DFT results

MgMo2S4 (P-1)
functional: r2SCAN meta-GGA
net magnetic moment μ: 0.00 μ_B/atom

sodium strontium orthoborate (NaSrBO<sub>3</sub>) (P2<sub>1</sub>/c)
functional: diffusion Monte Carlo on cohesion (with LDA's fixed nodes)
DMC cohesive energy: 5.60 eV atom⁻¹

LaNi<sub>3</sub>In<sub>2</sub> (P6/mmm)
functional: r2SCAN meta-GGA
net magnetic moment μ: 0.00 μ_B/atom

Zn<sub>4</sub>MnN<sub>4</sub>F (I-4)
functional: r2SCAN+rVV10
max. atomic moment: 1.64 μB
saturation magnetisation μ_0M_s: 0.20 T
energy advantage of parallel spin alignment over the best alternative arrangement: 1.5 meV per magnetic atom